DFT results

| crystal | symmetry | system | theory | remark | result |
|---|---|---|---|---|---|
| FeB-type ZrGe | - | - | MACE-MPA-0 (machine-learned potential) | - | volume per atom 19 Å3/atom |
| BAlAsSb(11-20) surface | R3m, no. 160 | film thickness 3.9 Å | r²SCAN | doubtful: it includes the strain energy of another functional's geometry | specific surface energy 0.7 J/m^2 |
| ordered Ta0.5Nb0.5P | Cm, no. 8 | neutral vacancy on the phosphorus sublattice (site 4 of 6), 36-atom supercell | PBEsol | - | density of states N(E) averaged over approximately EF ± 0.4 eV 0.308 states/eV per atom |
| TaMo | - | thin (100)-oriented layer, thickness ≈ 10 Å | PBE | - | unit-cell parameter a 4.482 Å; unit-cell edge length b 4.661 Å; mean NN distance 2.696 Å; thickness t measured between outermost atomic centres 7.929 Å |
| SnSi5(010) surface | Imm2, no. 44 | 5.9 Å thick hydrogen-passivated film | LDA | - | calculated band gap 1.1 eV |
| ordered AlTe0.25Se0.25S0.5 | P3m1, no. 156 | aluminum-site zinc (site 3 of 4), on 1 of 16 sublattice sites | PBEsol+D3(BJ) | doubtful: it includes the strain energy of another functional's geometry | substitution energy 0.3 eV |
| ordered In0.5Ga0.5Se | R3m, no. 160 | two-dimensional structure, 1L nanosheet | PBEsol+D3(BJ) | doubtful | electron affinity χ 4.3 eV |
| MgNi4S8 | R-3m, no. 166 | - | PBE | - | unit-cell parameter a 6.745 Å; unit-cell parameter c 17.98 Å |
| ordered Mo0.5W0.5O3 | P4mm, no. 99 | oxygen-site phosphorus (next to 1 W), +1.5% equibiaxial strain parallel to (001), P doping level 16.7% | PBEsol | - | total magnetic moment per cell 1.08 μB; maximum site-projected spin moment 0.389 μB |
| Mg7La | P4/mmm, no. 123 | neutral magnesium self-interstitial, 64-atom simulation cell, +2% equibiaxial strain parallel to (001) | r²SCAN | - | density of states N(E) averaged over approximately EF ± 0.4 eV 0.467 states/eV per atom |
| ordered Al0.125In0.125Ga0.75N | P1, no. 1 | - | GFN1-xTB (tight binding) | - | volume per atom 13 Å3/atom |
| Mg4Zn3O7 | C2/m, no. 12 | oxygen-site chlorine (site 4 of 4), on 1 of 21 sublattice sites | r²SCAN | doubtful: it includes the strain energy of another functional's geometry | substitution energy 5.6 eV |
| Heusler TiRu2Al(110) surface | - | film thickness 4.3 Å | r2SCAN+SOC | - | E_vac − EF 4.6 eV |
| TaNbMo3 | R3m, no. 160 | - | PET-OMat-S (machine-learned potential) | - | volume per atom 17 Å3/atom |
| Sn2GeSi | R3m | neutral Sn-on-Si antisite, 28-atom cell | HSE06 | - | calculated widest band gap in the vicinity of the Fermi level 0.290 eV; calculated occupied-unoccupied gap 0.290 eV |
| Ti2CuAl3 | Cm, no. 8 | - | r²SCAN | - | density of states N(E) averaged over approximately EF ± 0.2 eV 0.691 states/eV per atom |